compound, system, method, remark, result
amorphous HfO2 with 6.7 OH per nm², "reaction O-H* + HfCl4 → O-HfCl3* + HCl at a full inhibitor layer of FC6H4NH2 (bound by FC6H4NH2 + OH* → C6H5NF* + H2O; 3.3 per nm²), less one molecule per cell,, 1.19 nm² cell, gas at 10 Pa", transition-state theory on rev-vdW-DF2//r²SCAN+rVV10, not checked against measurements; one patch of a glass that a learned potential made; with estimated vibrations, "log10 of the net rate per site in s⁻¹, ignoring competing reactions (150 °C) -5.9; log10 of the net rate per site in s⁻¹, ignoring competing reactions (250 °C) -2.3; log10 of the net rate per site in s⁻¹, ignoring competing reactions (350 °C) 0.2"
amorphous Al₂O₃ surface bearing 7.2 OH groups per nm², "reaction O-H* + GaCl3 → O-GaCl2* + HCl, cell footprint 1.11 nm², gas pressure set to 10 Pa", transition-state theory on optB88-vdW//r²SCAN+rVV10, r2SCAN+rVV10 missed its lab check on sticking probabilities; includes a surface proton's move; one patch of a glass that a learned potential made; other bonds change too; the saddle covers only part of the step; the slab has a lower form, "log10 of the net rate per site in s⁻¹, ignoring competing reactions (150 °C) -2.0; log10 of the net rate per site in s⁻¹, ignoring competing reactions (250 °C) 0.7; log10 of the net rate per site in s⁻¹, ignoring competing reactions (350 °C) 2.5; log10 of the net rate per site in s⁻¹, ignoring competing reactions (450 °C) 3.5"
pristine Mo(110), "reaction CoCp(CO)2 → C7H4CoO2* + H* (by C-H scission; CoCp(CO)2 = dicarbonyl(cyclopentadienyl)cobalt), cell footprint 1.12 nm², gas pressure set to 10 Pa", transition-state theory on rev-vdW-DF2//r²SCAN+rVV10, this method missed its lab check on sticking probabilities; a structure isn't fully relaxed; assumes that the H is carried off; the adsorbed molecule has a nearly broken bond; with estimated vibrations, "log10 of the net rate per site in s⁻¹, ignoring competing reactions (150 °C) 4.2; log10 of the net rate per site in s⁻¹, ignoring competing reactions (250 °C) 4.2; log10 of the net rate per site in s⁻¹, ignoring competing reactions (350 °C) 4.2; log10 of the net rate per site in s⁻¹, ignoring competing reactions (450 °C) 4.2"
(0001) face of ruthenium with atomic oxygen adsorbed in one of every four hcp hollows (2×2 periodicity), "reaction Ru(EtCp)2 → C14H17Ru* + H* (by C-H scission, with the H going to the surface's O; Ru(EtCp)2 = bis(ethylcyclopentadienyl)ruthenium) at a full inhibitor layer of butanethiol (bound by BuSH → C4H9S* + ½ H2; 5.7 per nm²), cell footprint 1.76 nm², gas pressure set to 10 Pa", transition-state theory on optB88-vdW//r²SCAN+rVV10, "not checked against measurements; from a constrained structure, not a true saddle; the final products' energy is unknown; the inhibitors move aside, over an unknown barrier; with estimated vibrations", "log10 of the net rate per site in s⁻¹, ignoring competing reactions (150 °C) -53.0; log10 of the net rate per site in s⁻¹, ignoring competing reactions (250 °C) -43.0; log10 of the net rate per site in s⁻¹, ignoring competing reactions (350 °C) -36.3"
amorphous SiO₂ surface bearing 4.1 OH groups per nm², "reaction O-H* + Mo(NMe2)4 → O-Mo(NMe2)3* + HNMe2 (Mo(NMe2)4 = tetrakis(dimethylamido)molybdenum) at a full inhibitor layer of bis(dimethylamino)dimethylsilane (bound by SiMe2(NMe2)2 + H* → SiC4H12N* + C2H7N; 2.1 per nm²), less one molecule per cell,, cell footprint 1.45 nm², gas pressure set to 10 Pa", transition-state theory on optB88-vdW//r²SCAN+rVV10, not checked against measurements; one patch of a glass that a learned potential made; the reference layer relaxed to a lower form; the slab has a lower form; with estimated vibrations, "log10 of the net rate per site in s⁻¹, ignoring competing reactions (150 °C) 2.4; log10 of the net rate per site in s⁻¹, ignoring competing reactions (250 °C) 1.3; log10 of the net rate per site in s⁻¹, ignoring competing reactions (350 °C) 0.5"
a-Si₃N₄ with 4.3 NH₂/nm² and 4.3 NH/nm², "reaction N-H* + Ru(EtCp)2 → N-Ru(EtCp)* + EtCpH (Ru(EtCp)2 = bis(ethylcyclopentadienyl)ruthenium) at a full inhibitor layer of pinacolborane (bound by HBpin + H* → BC6H12O2* + H2; 1.7 per nm²), cell footprint 1.16 nm², gas pressure set to 10 Pa", transition-state theory on ωB97M-V//r²SCAN+rVV10, not checked against measurements; its edge-sharing tetrahedra may be unusually reactive; one patch of a glass that a learned potential made; the slab has a lower form; with estimated vibrations, "log10 of the net rate per site in s⁻¹, ignoring competing reactions (150 °C) -27.1; log10 of the net rate per site in s⁻¹, ignoring competing reactions (250 °C) -21.6; log10 of the net rate per site in s⁻¹, ignoring competing reactions (350 °C) -18.2"
pristine Cu(111), "reaction [C3H2N2]H* + Ru(EtCp)2 → [C3H2N2]Ru(EtCp)* + EtCpH (Ru(EtCp)2 = bis(ethylcyclopentadienyl)ruthenium) at a full inhibitor layer of imidazole (bound by imidazole → C3H3N2* + ½ H2; 6.1 per nm²), cell footprint 1.48 nm², gas pressure set to 10 Pa", transition-state theory on r²SCAN+rVV10, "not checked against measurements; from a constrained structure, not a true saddle; the final products' energy is unknown; with estimated vibrations", "log10 of the net rate per site in s⁻¹, ignoring competing reactions (150 °C) -54.9; log10 of the net rate per site in s⁻¹, ignoring competing reactions (250 °C) -44.5; log10 of the net rate per site in s⁻¹, ignoring competing reactions (350 °C) -37.4"
clean TiN(100), "reaction Ru(EtCp)(NC4H4) → C11H12NRu* + H* (by C-H scission, on the surface's metal atoms; Ru(EtCp)(NC4H4) = (ethylcyclopentadienyl)(pyrrolyl)ruthenium) at a full inhibitor layer of aniline (bound by aniline → C6H6N* + ½ H2; 4.5 per nm²), cell footprint 1.78 nm², gas pressure set to 10 Pa", transition-state theory on r²SCAN+rVV10, "not checked against measurements; from a constrained structure, not a true saddle; its electronic state is in doubt; the final products' energy is unknown; the inhibitors move aside, over an unknown barrier; with estimated vibrations", "log10 of the net rate per site in s⁻¹, ignoring competing reactions (150 °C) -49.3; log10 of the net rate per site in s⁻¹, ignoring competing reactions (250 °C) -40.1; log10 of the net rate per site in s⁻¹, ignoring competing reactions (350 °C) -33.8"